Simulation summary

| formula | space group | method | result |
|---|---|---|---|
| tetragonal Pt-Rh-Ti compound PtRh₄Ti₅ | P4/mmm | PBEsol | softest optical mode frequency at q = 0 (negative if unstable) 51.32 cm-1 |
| hexagonal Sc-Pt-In compound ScPt₂In | P6₃/mmc | r²SCAN | mean atomic volume 18.7 Å^3/atom |